Calculated properties

1. the reaction AlH(CH3)2* → Al(CH3)2* + H* on Al-terminated θ-CuAl2(001) precovered with 6.8 I per nm², 1.46 nm² cell: RPBE//rev-vdW-DF2 (remark: the surface itself rearranges; an adsorbed state may be short-lived; the layer rearranges into a higher form than its reference, and a lower one may exist) activation barrier from the adsorbed reactant 0.63 eV
2. reaction Ir(C2H4)2(acac)* → Ir(C2H4)2* + acac* on Ir(211) precovered with 2.2 Si per nm², 1.82 nm² cell, acac: acetylacetonate: rev-vdW-DF2 (remark: this method missed its lab check on clean surfaces' barriers; an adsorbed state may be short-lived) activation barrier from the adsorbed reactant 0.55 eV
3. reaction RuCl2(CO)3* → RuCl2(CO)2* + CO* on Ru/Si-terminated CsCl-type RuSi(110) precovered with 4.1 I per nm², 0.97 nm² cell: RPBE//rev-vdW-DF2 activation barrier from the adsorbed reactant 2.85 eV, energy of the transition state relative to the gas-phase reactant 2.54 eV
4. elementary step SiICH₃* → CH₃* + SiI* over Si/Ti-terminated C54-TiSi₂(131) with lattice axes ordered a < b < c: RPBE//rev-vdW-DF2 activation barrier from the adsorbed reactant 1.56 eV
5. the reaction Si2H6* → SiH3SiH2* + H* on Si-terminated Mo3Si(110) precovered with 5.9 I per nm², 1.35 nm² cell: optB88-vdW//rev-vdW-DF2 (remark: the same calculation in rev-vdW-DF2 missed its lab check on clean surfaces' barriers; it may split as it lands; getting through the layer probably has a higher barrier) activation barrier from the adsorbed reactant 0.68 eV
6. SiH₂N(C(CH₃)(NCH₃))(CH₃)* → SiHN(C(CH₃)(NCH₃))(CH₃)* + H* over NiSi(010), Ni/Si termination, axes b < a < c: optB88-vdW//rev-vdW-DF2 (remark: the same calculation in rev-vdW-DF2 missed its lab check; the surface itself rearranges; the saddle is mainly another motion than the bond's breaking) activation barrier from the adsorbed reactant 0.12 eV
7. reaction MoH2Cp2* → MoH2(Cp)* + (Cp)* on Mo(321): rev-vdW-DF2 (remark: this method missed its lab check; an adsorbate's ring lies on the surface, and has nearly left its metal; the saddle has no imaginary mode on a rigid slab; it probably has a faster way to split) activation barrier from the adsorbed reactant 0.01 eV
8. reaction Ru(tmm)(CO)3* → Ru(tmm)(CO)2* + CO* on Ru(10-15) precovered with 8.9 CO per nm², 1.69 nm² cell, tmm: trimethylenemethane: rev-vdW-DF2 (remark: this method missed its lab check on clean surfaces' barriers; an adsorbed state may be short-lived) activation barrier from the adsorbed reactant 0.13 eV
9. dissociation of Ta(CH₃O)₄(NH)* into Ta(CH₃O)₄N* and H* on N-terminated ε-TaN(101̄1): optB88-vdW//rev-vdW-DF2 (remark: the same calculation in rev-vdW-DF2 missed its lab check) activation barrier from the adsorbed reactant 0.96 eV
10. reaction Ni(CH2CHCH2)(Cp)* → Ni(Cp)* + CH2CHCH2* on Al-terminated NiAl(100): rev-vdW-DF2 (remark: this method missed its lab check; the saddle has no imaginary mode on a rigid slab; the barrier may be too low, as DFT didn't follow the whole path) activation barrier from the adsorbed reactant 0.13 eV, energy of the transition state relative to the gas-phase reactant -3.56 eV
11. H loss from cyclo[CH₂CH₂CH₂CH₂CH₂CH₂]* to the surface, giving cyclo[CH₂CH₂CH₂CH₂CH₂CH]* + H*, on Al/Ru-terminated RuAl(110): r²SCAN+rVV10//rev-vdW-DF2 (remark: the same calculation in rev-vdW-DF2 missed its lab check; the slab's lower magnetic state isn't used) activation barrier from the adsorbed reactant 0.68 eV, energy of the transition state relative to the gas-phase reactant -0.17 eV
12. CH₄* → CH₃* + H* step on a η2-CuAl(001) slab with Al/Cu termination, Miller indices referred to axes b < c < a: r²SCAN+rVV10//rev-vdW-DF2 (remark: the same calculation in rev-vdW-DF2 missed its lab check) activation barrier from the adsorbed reactant 1.44 eV, energy of the transition state relative to the gas-phase reactant 1.29 eV
13. reaction Hf(NH3)CpCl* → Hf(NH2)CpCl* + H* on Hf/N-terminated HfN(100): rev-vdW-DF2 (remark: this method missed its lab check; the barrier may be too low, as DFT didn't follow the whole path) activation barrier from the adsorbed reactant 0.75 eV
14. the reaction SiH3CH3* → SiH2CH3* + H* on Si-terminated NiSi2(111) precovered with 7.8 CO per nm², 1.15 nm² cell: r²SCAN+rVV10//rev-vdW-DF2 (remark: the same calculation in rev-vdW-DF2 missed its lab check on clean surfaces' barriers; an adsorbed state may be short-lived; the layer has a lower arrangement that the search missed; the surface itself rearranges; the layer is metastable) activation barrier from the adsorbed reactant 0.51 eV
15. dissociation of adsorbed NH₃ into adsorbed NH₂ and H on the Rh(211) surface precovered with 1.7 MeCp ligands per nm², 1.78 nm² cell: optB88-vdW//rev-vdW-DF2 (remark: the same calculation in rev-vdW-DF2 missed its lab check on clean surfaces' barriers; the layer has a lower arrangement that the search missed) activation barrier from the adsorbed reactant 0.99 eV, reverse activation barrier from the separately adsorbed products 1.52 eV
16. elementary step AlH(CH₃)₂* → Al(CH₃)₂* + H* on IrAl(110) (Al/Ir termination, Cl precoverage 7.8 nm⁻²), 1.02 nm² cell: optB88-vdW//rev-vdW-DF2 (remark: the same calculation in rev-vdW-DF2 missed its lab check on clean surfaces' barriers; an adsorbed state may be short-lived; it may split as it lands; the saddle has no imaginary mode on a rigid slab; the layer rearranges into a higher form than its reference, and a lower one may exist; the saddle is mainly another motion than the bond's breaking) activation barrier from the adsorbed reactant 0.14 eV
17. decomposition of SiClF₃* into SiClF₂* and F* over the Mo/Si-terminated (110) facet of MoSi₂ in its tetragonal phase: optB88-vdW//rev-vdW-DF2 (remark: the same calculation in rev-vdW-DF2 missed its lab check; DFT didn't follow the whole path) activation barrier from the adsorbed reactant 0.54 eV, energy of the transition state relative to the gas-phase reactant 0.02 eV
18. the reaction Al(N(CH3)2)(MeCp)* → Al(MeCp)* + N(CH3)2* on Al-terminated D023-ZrAl3(110): optB88-vdW//rev-vdW-DF2 (remark: the same calculation in rev-vdW-DF2 missed its lab check) activation barrier from the adsorbed reactant 0.79 eV
19. dissociation of adsorbed Si₃H₈ into SiH₃SiHSiH₃* and H* on Si-terminated WSi₂(112) (tetragonal phase) bearing 4.0 N(CH₃)₂ per nm², 1.24 nm² cell: rev-vdW-DF2 (remark: this method missed its lab check on clean surfaces' barriers) activation barrier from the adsorbed reactant 1.13 eV, reverse activation barrier from the separately adsorbed products 1.43 eV, energy of the transition state relative to the gas-phase reactant 0.70 eV
20. reaction HMe-amd* → Me-amd* + H* on Al-terminated Ni2Al3(10-11), HMe-amd: N,N'-dimethylacetamidine, Me-amd: N,N'-dimethylacetamidinate: rev-vdW-DF2 (remark: this method missed its lab check) activation barrier from the adsorbed reactant 1.05 eV, energy of the transition state relative to the gas-phase reactant -1.56 eV
21. reaction SiH4* → SiH3* + H* on Si-terminated PtSi(011) (axes b < a < c) precovered with 3.8 CH3 per nm², 1.58 nm² cell: r²SCAN+rVV10//rev-vdW-DF2 (remark: the same calculation in rev-vdW-DF2 missed its lab check on clean surfaces' barriers) activation barrier from the adsorbed reactant 0.45 eV, reverse activation barrier from the separately adsorbed products 1.97 eV, energy of the transition state relative to the gas-phase reactant 0.18 eV
22. reaction Rh(Me-amd)(CO)* → Rh(Me-amd)* + CO* on Si-terminated MnP-type RhSi(011) (axes b < a < c) precovered with 15.2 Si per nm², 1.58 nm² cell, Me-amd: N,N'-dimethylacetamidinate: optB88-vdW//rev-vdW-DF2 (remark: the same calculation in rev-vdW-DF2 missed its lab check on clean surfaces' barriers; the surface itself rearranges; an adsorbed state may be short-lived; the barrier may be far too high, as the path may not begin at the reactant's lowest pose) activation barrier from the adsorbed reactant 0.86 eV